Task: estimate the r2SCAN+rVV10 result for Li single atom on defective free-standing 1H-WSe2 monolayer with a seven-atom vacancy (1 W + its 6 Se neighbours) (adsorbed state, relaxed).
Answer: nearest-neighbor Li–Se distance 3.17 Å